DFT-r2SCAN predicts that an In atom (neighbours O at 2.09, 2.09, 2.16, 2.20, 2.33 and 2.43 Å; nearest metal Ga at 3.33 Å) in a-In-Ga-O (cation ratio In:Ga = 3:1) (defect-free, quenched sample 7) (remark: not checked against measurements; a learned potential made the glass) has an initial-state In 1s core-level shift (CLS) from the mean In binding energy in the defect-free film of -0.08 eV.

DFT-r2SCAN predicts that an In atom (bonded to 4 O; 3.01 Å from the defect) at an O vacancy holding one H (charge +1; as H on metal; the missing O was bonded to 2 In and 2 Zn; nearest metals Zn at 2.2 Å, Zn at 2.3 Å, In at 2.3 Å, In at 2.6 Å and In at 3.0 Å) in amorphous In-Zn oxide (In:Zn = 2:1) (remark: not checked against measurements; a learned potential made the glass; without the cell's charged background, about 0.2 eV higher per unit of positive charge; with the core hole its sign may differ) has an initial-state In 1s core-level shift (CLS) from the mean In binding energy in the defect-free film of 0.33 eV and a ΔEB(In 1s, initial state) with respect to the same site in the defect-free cell of 0.04 eV.

DFT-r2SCAN gives an In atom (bonded to 5 O; 2.79 Å from the defect) at interstitial H (charge +1; as a hydroxyl; nearest metals Zn at 2.6 Å, In at 2.6 Å, In at 2.7 Å, In at 2.7 Å and In at 2.8 Å) in amorphous multicomponent oxide with In, Ga and Zn cations in a mole ratio of 5:1:3 (remark: not checked against measurements; a learned potential made the glass; without the cell's charged background, about 0.2 eV higher per unit of positive charge; with the core hole its sign may differ) an initial-state In 1s core-level shift (CLS) from the mean In binding energy in the defect-free film of 0.09 eV and a ΔEB(In 1s, initial state) with respect to the same site in the defect-free cell of 0.23 eV.

DFT-r2SCAN gives an In atom (bonded to 5 O; 3.24 Å from the defect) at an O vacancy holding two H (charge +2; as one H on metal and a hydroxyl; the missing O was bonded to 2 In and 1 Zn; nearest metals Zn at 1.9 Å, In at 2.3 Å, In at 2.5 Å, Zn at 2.7 Å and In at 3.4 Å) in a-In-Zn-O (cation ratio In:Zn = 5:1) (remark: not checked against measurements; a learned potential made the glass; without the cell's charged background, about 0.2 eV higher per unit of positive charge; with the core hole its sign may differ) an initial-state In 1s core-level shift (CLS) from the mean In binding energy in the defect-free film of 0.33 eV and a ΔEB(In 1s, initial state) with respect to the same site in the defect-free cell of -0.03 eV.

DFT-r2SCAN predicts that an In atom (bonded to 5 O; 3.33 Å from the defect) at an O vacancy (charge +2; the missing O was bonded to 2 In, 1 Ga and 1 Zn; nearest metals Zn at 2.0 Å, Ga at 2.5 Å, In at 2.6 Å, In at 2.7 Å and Ga at 2.8 Å) in amorphous In-Ga-Zn oxide (In:Ga:Zn = 2:1:2) (remark: not checked against measurements; a learned potential made the glass; without the cell's charged background, about 0.2 eV higher per unit of positive charge; with the core hole its sign may differ) has an initial-state In 1s core-level shift (CLS) from the mean In binding energy in the defect-free film of 0.23 eV and a ΔEB(In 1s, initial state) with respect to the same site in the defect-free cell of 0.18 eV.

DFT-r2SCAN gives an In atom (bonded to 6 O; 3.84 Å from the defect) at an O vacancy holding one H (charge -1; as H on metal; the missing O was bonded to 2 In and 1 Ga; nearest metals Ga at 1.9 Å, In at 2.3 Å, In at 2.5 Å, In at 3.6 Å and Ga at 3.7 Å) in amorphous In-Ga oxide (In:Ga = 1:1) (remark: not checked against measurements; a learned potential made the glass; it may ionize in a larger cell; metals trap two of the electrons, and in HSE06 such forms are almost never as stable as charge +1; without the cell's charged background, about 0.2 eV higher per unit of positive charge; with the core hole its sign may differ) an initial-state In 1s core-level shift (CLS) from the mean In binding energy in the defect-free film of -0.03 eV and a ΔEB(In 1s, initial state) with respect to the same site in the defect-free cell of -0.16 eV.

DFT-r2SCAN predicts that an In atom (neighbours O at 2.14, 2.14, 2.15, 2.18 and 2.22 Å; nearest metal Ga at 3.03 Å; 2.02 Å from the defect) at an O vacancy (charge +2; the missing O was bonded to 3 In; nearest metals In at 2.0 Å, In at 2.3 Å, In at 2.4 Å, Ga at 3.1 Å and Ga at 3.4 Å) in amorphous In-Ga-Zn oxide (In:Ga:Zn = 3:2:1) (remark: not checked against measurements; a learned potential made the glass; without the cell's charged background, about 0.2 eV higher per unit of positive charge; with the core hole its sign may differ) has an initial-state In 1s core-level shift (CLS) from the mean In binding energy in the defect-free film of 0.86 eV and a ΔEB(In 1s, initial state) with respect to the same site in the defect-free cell of 0.56 eV.

DFT-r2SCAN predicts that an In atom (neighbours O at 2.08, 2.08, 2.09 and 2.41 Å; H at 1.71 Å; nearest metal Zn at 2.84 Å; 1.71 Å from the defect) at an O vacancy with one H 3.3 Å away (charge -1; as H on metal; the missing O was bonded to 2 In and 2 Zn; the metals nearest to the vacant site are In at 1.6 Å, Zn at 1.8 Å, Zn at 2.0 Å, Zn at 2.3 Å and Zn at 3.6 Å) in amorphous multicomponent oxide with In, Ga and Zn cations in a mole ratio of 5:1:6 (remark: not checked against measurements; a learned potential made the glass; it may ionize in a larger cell; metals trap two of the electrons, and in HSE06 such forms are almost never as stable as charge +1; without the cell's charged background, about 0.2 eV higher per unit of positive charge; with the core hole its sign may differ) has an initial-state In 1s core-level shift (CLS) from the mean In binding energy in the defect-free film of -0.34 eV and a ΔEB(In 1s, initial state) with respect to the same site in the defect-free cell of -0.04 eV.